DFT results

film of cubic BP(100) on cubic PbTe(100)
functional: r2SCAN+rVV10 with HSE06 band edges
remark: this method missed its lab check
CBO (BP relative to PbTe): 1.41 eV

La$_{7}$CoAu$_{2}$ (C2/c)
functional: r2SCAN meta-GGA
EFG tensor eigenvalue V$_{zz}$ for Au: 16.7 ×10²¹ V/m²
EFG asymmetry parameter η at the Au site: 0.37

IrPd$_{3}$Pt$_{4}$ (I4/mmm)
functional: r2SCAN meta-GGA
EFG tensor eigenvalue V$_{zz}$ for Ir: -1.48 ×10²¹ V/m²
EFG asymmetry parameter η at the Ir site: 0.00
absolute value of the nuclear quadrupole coupling constant of iridium: 29.1 MHz
highest-frequency Ir NQR line: 14.6 MHz
EFG tensor eigenvalue V$_{zz}$ for Pt: 1.81 ×10²¹ V/m²
EFG asymmetry parameter η at the Pt site: 0.72

TiV$_{2}$Ni$_{9}$ (P4/mmm)
functional: r2SCAN with spin–orbit coupling
MAE/V: -0.084 MJ/m³
MCA energy: -0.035 meV per magnetic atom

TiV$_{6}$W$_{5}$ (Immm)
functional: r2SCAN meta-GGA
elastic constant C$_{44}$: 41.6 GPa

Ba$_{6}$Ir$_{2}$Au (P$\bar{3}$1m)
functional: r2SCAN meta-GGA
absolute value of the nuclear quadrupole coupling constant of iridium: 87.1 MHz
highest-frequency Ir NQR line: 43.6 MHz
EFG tensor eigenvalue V$_{zz}$ for Au: -5.57 ×10²¹ V/m²
EFG asymmetry parameter η at the Au site: 0.00
absolute value of the nuclear quadrupole coupling constant of gold: 73.7 MHz
highest-frequency Au NQR line: 36.9 MHz

AuPb$_{3}$ (I$\bar{4}$2m), 197Au Mössbauer spectroscopy
functional: r2SCAN meta-GGA
quadrupolar splitting for Au: 0.87 mm/s
EFG tensor eigenvalue V$_{zz}$ for Au: 7.24 ×10²¹ V/m²
EFG asymmetry parameter η at the Au site: 0.93

Hf$_{2}$MnIr (P4/mmm)
functional: r2SCAN meta-GGA
E_above_hull: 57 meV atom⁻¹

Nb2PtAu2 (Immm)
functional: r2SCAN meta-GGA
EFG tensor eigenvalue V$_{zz}$ for Au: -3.25 ×10²¹ V/m²
EFG asymmetry parameter η at the Au site: 0.61
absolute value of the nuclear quadrupole coupling constant of gold: 43.0 MHz
highest-frequency Au NQR line: 22.8 MHz

Ti$_{5}$CrRh$_{4}$ (P4/mmm)
functional: r2SCAN with spin–orbit coupling
MAE/V: -0.035 MJ/m³
MCA energy: -0.031 meV per magnetic atom

LiGdTe$_{2}$ (R$\bar{3}$m)
functional: r2SCAN with spin–orbit coupling
orbital contribution to the Gd magnetic moment with spins oriented along [0.36 0.72 1]: 0.022 μ_B

SrIrGe$_{2}$ (Cmcm)
functional: r2SCAN meta-GGA
EFG tensor eigenvalue V$_{zz}$ for Ir: 6.75 ×10²¹ V/m²
EFG asymmetry parameter η at the Ir site: 0.91

Y2Ni2Au (P4/mbm), 197Au Mössbauer spectrum
functional: r2SCAN meta-GGA
quadrupolar splitting for Au: 2.71 mm/s
EFG tensor eigenvalue V$_{zz}$ for Au: 25.5 ×10²¹ V/m²
EFG asymmetry parameter η at the Au site: 0.00

rhombohedral BaTiO$_{3}$, tantalum on the titanium site
functional: r2SCAN with HSE06 band edges
remark: further charges may be stable
(0/+) level's depth below the conduction band minimum: 0.38 eV

ZrSnO$_{4}$ (I$\bar{4}$m2), holes
functional: HSE06 with spin–orbit coupling
peak τ-scaled power factor σS²/τ at 300 K: 14 ×10¹⁰ W/(m K² s)
peak τ-scaled power factor σS²/τ at 600 K: 39 ×10¹⁰ W/(m K² s)
peak τ-scaled power factor σS²/τ at 900 K: 51 ×10¹⁰ W/(m K² s)

Sc$_{2}$Ir$_{3}$Ge (R$\bar{3}$m)
functional: r2SCAN meta-GGA
EFG tensor eigenvalue V$_{zz}$ for Ir: -24.0 ×10²¹ V/m²
EFG asymmetry parameter η at the Ir site: 0.99

Cr$_{2}$MnCo$_{5}$ (I4/mmm)
functional: r2SCAN with spin–orbit coupling
MAE/V: -1.50 MJ/m³
MCA energy: -0.11 meV per magnetic atom

KEu$_{2}$F$_{8}$ (C2/m)
functional: HSE06 hybrid DFT
calculated bandgap: 0.1 eV

Ca2AuN (R-3m)
functional: r2SCAN meta-GGA
EFG tensor eigenvalue V$_{zz}$ for Au: 16.1 ×10²¹ V/m²
EFG asymmetry parameter η at the Au site: 0.00

Sc$_{2}$Mn$_{3}$Rh (P6$_{3}$/mmc)
functional: r2SCAN with spin–orbit coupling
μ$_{orb}$ of Mn (spins ∥ b): 0.010 μ_B
μ$_{orb}$ of Rh (spins ∥ b): 0.008 μ_B
Mn orbital moment for magnetization along [210]: 0.013 μ_B
Rh orbital moment for magnetization along [210]: 0.006 μ_B

film of tetragonal BaHfN$_{2}$(001) on cotunnite-type BaH$_{2}$(001)
functional: r2SCAN+rVV10 with HSE06 band edges
remark: this method missed its lab check
CBO (BaHfN$_{2}$ relative to BaH$_{2}$): -0.04 eV

ZrVS$_{4}$ (C2/m)
functional: r2SCAN+rVV10
elastic constant C$_{44}$: 37.9 GPa

HfTi$_{2}$ZnN (P4/mmm)
functional: r2SCAN meta-GGA
Pugh's ductility index (B/G): 2.44

TiMnCo$_{2}$Ir$_{2}$In$_{2}$ (P$\bar{4}$m2), 193Ir Mössbauer spectroscopy
functional: r2SCAN meta-GGA
quadrupolar splitting for Ir: -0.94 mm/s
EFG tensor eigenvalue V$_{zz}$ for Ir: -5.39 ×10²¹ V/m²
EFG asymmetry parameter η at the Ir site: 0.89

Ba$_{5}$P$_{3}$ (C2/m)
functional: r2SCAN+rVV10
d$_{NN}$(Ba–P): 3.15 Å

MgCrO$_{4}$ (Cmcm), vacant oxygen site, crystallographic site 8f, atomic coordinates (0, 0.25, 0.04)
functional: r2SCAN with HSE06 band edges
remark: further charges may be stable
no. of unpaired electrons for defect charge 0: 2

Tb$_{2}$Ti$_{2}$O$_{5}$S$_{2}$ (I4/mmm), niobium on the titanium site
functional: r2SCAN with HSE06 band edges
remark: further charges may be stable; 4f levels left out
(0/+) level relative to the valence band maximum: 1.89 eV
(0/+) level's depth below the conduction band minimum: 0.01 eV

La$_{2}$CeCuS$_{5}$ (Cmc2$_{1}$)
functional: r2SCAN meta-GGA
EFG tensor eigenvalue V$_{zz}$ for Cu: 3.70 ×10²¹ V/m²
EFG asymmetry parameter η at the Cu site: 0.03
absolute value of the nuclear quadrupole coupling constant of copper: 19.7 MHz
highest-frequency Cu NQR line: 9.83 MHz

Mn(CO$_{3}$)(O$_{2}$) (P1)
functional: r2SCAN+U+rVV10
elastic constant C$_{45}$: 2.0 GPa
elastic constant C$_{46}$: -3.4 GPa
elastic constant C$_{56}$: -0.9 GPa

Pb$_{5}$Zr$_{4}$TiO$_{15}$ (Cm), mobile electrons
functional: HSE06 with spin–orbit coupling
S (900 K, doping 1e+18 cm⁻³): -626 uV/K
S (900 K, doping 1e+19 cm⁻³): -428 uV/K
S (900 K, doping 1e+20 cm⁻³): -235 uV/K
S (900 K, doping 1e+21 cm⁻³): -81 uV/K

beta-Si$_{3}$N$_{4}$, yttrium on the silicon site
functional: HSE06 hybrid DFT
E$_{ZPL}$ (electron capture, initial charge 0): 5.12 eV
Franck–Condon shift for electron capture at charge 0: 2.06 eV
vertical emission energy for radiative electron capture by the 0 state: 3.06 eV
luminescence band width at 300 K for capture of an electron by the defect with charge 0: 0.93 eV

KHgSbSe$_{3}$ (P2$_{1}$/m)
functional: r2SCAN+rVV10
EFG tensor eigenvalue V$_{zz}$ for Hg: 15.2 ×10²¹ V/m²
EFG asymmetry parameter η at the Hg site: 0.24